Simulation summary

Within ωB97M-V/SMD//B3LYP-D4, Ge-Si oxidation in Ge(OH)<sub>3</sub>-SiH<sub>3</sub> (cluster model for SiGe) by peroxyethanoic acid with added HF, aqueous (3 extra explicit H2O, preassociated etchant at 1 mol/L, multistep oxidation) (remark: this method missed its lab check; no saddle was found, so a constrained structure stands in for it) is found to have an electronic energy of the fifth transition state relative to the separated reactants (Si-O forms) of -87.3 kJ/mol and an electronic energy of the seventh transition state relative to the separated reactants (Si-F breaks and H transfer) of -48.2 kJ/mol.